First-principles data

Li$_{2}$ZnSiS$_{4}$(100) surface (I$\bar{4}$, No. 82), 8.3 Å thick layer; HISS (remark: doubtful: it includes the strain energy of another functional's geometry); surface energy σ: 0.62 J m-2
TiSi$_{3}$C$_{4}$ (P3m1, No. 156), Ta dopant on a Ti site (site 2 of 2), Ta doping level: 25%; r2SCAN; unit-cell parameter a: 3.130 Å; c: 20.88 Å; average distance from the impurity site to the 4 nearest atoms: 2.046 Å; volume change per atom: 0.769 %
CrCl$_{2}$I (Cmcm, No. 63); PBEsol+DMFT (remark: not the ground state); calculated bandgap: 1.34 eV
NaLaTl2I6 (R3); HSE06; E$_{f}$: -1.35 eV/atom
Ta$_{2}$NbO$_{6}$(001) surface (P4$_{2}$/mnm, No. 136), 13.0 Å thick layer; LDA; electron work function: 3.63 eV
CrIr$_{4}$(001) surface (I4/m, No. 87), 7.5 Å thick layer; MACE-MPA-0 (machine-learned potential); surface energy σ: 2.64 J m-2
Rb$_{2}$NaMgF$_{6}$ (Fm$\bar{3}$m, No. 225), Li dopant on a Mg site, 1/4 substitution; WC; N(E) within ~0.4 eV of E$_{F}$: 1.562 states/eV per atom
Pt$_{2}$Te (P6$_{3}$/mmc, No. 194), I dopant on a Te site, 1/8 substitution; HISS; N(E) within ~0.4 eV of E$_{F}$: 0.356 states/eV per atom
Mg$_{2}$SeTe(11$\bar{2}$0) surface (P3m1, No. 156), 8.8 Å thick layer; SevenNet-0 (machine-learned potential); surface energy σ: 0.31 J m-2
MgCd$_{4}$O$_{5}$(100) surface (I$\bar{4}$, No. 82), 7.8 Å thick layer; PBEsol; electron affinity χ: 5.30 eV
SrPt3Ga2 (P6/mmm); AM05 (remark: doubtful); N(E) within ~0.4 eV of E$_{F}$: 0.235 states/eV per atom
Zr$_{4}$Cu$_{4}$AlGa$_{3}$ (P$\bar{4}$3m, No. 215); PBEsol; N(E) within ~0.4 eV of E$_{F}$: 0.203 states/eV per atom; G$_{VRH}$: 64.02 GPa; E$_{Hill}$: 163.7 GPa; c$_{11}$: 213.2 GPa; c$_{12}$: 77.94 GPa; c$_{44}$: 61.71 GPa
SrCuMnSe$_{3}$(010) surface (P2$_{1}$/m, No. 11), 3.9 Å thick layer; PBEsol; N(E) within ~0.2 eV of E$_{F}$: 0.386 states/eV per atom; spin polarisation of the electronic states near the Fermi level: 100 %; max. atomic spin moment m$_{s}$: 3.535 μ_B
Mg$_{4}$RhCu$_{3}$ (P4/mmm, No. 123), neutral Rh on the Cu site (site 1 of 3), 32-atom cell, μ$_{i}$ = μ$_{i}$(pure element); vdW-DF2 (remark: doubtful: it includes the strain energy of another functional's geometry); formation enthalpy: -1.11 eV
PdPtGe (P63mc), (10-10) surface, 14.2 Å film; HSE06 (remark: doubtful: it includes the strain energy of another functional's geometry); surface energy σ: 1.75 J m-2
W$_{2}$IrPt (P4/mmm, No. 123), neutral Pt on the W site, 36-atom cell, μ$_{i}$ = μ$_{i}$(pure element); r2SCAN (remark: doubtful); formation enthalpy: 0.17 eV